Calculated properties

LAK on r2SCAN geometries gives a Zn atom (bonded to 4 O; 2.48 Å from the defect) at interstitial H (charge +1; as a hydroxyl; nearest metals Zn at 2.5 Å, Zn at 2.5 Å, In at 2.8 Å, In at 2.8 Å and Ga at 2.9 Å) in amorphous InGaZnO4 of low density (5.24 g/cm³) (remark: such values missed their lab check; a learned potential made the glass; includes a lasting rearrangement of the glass) a zinc-67 quadrupolar coupling C_Q of -23.9 MHz.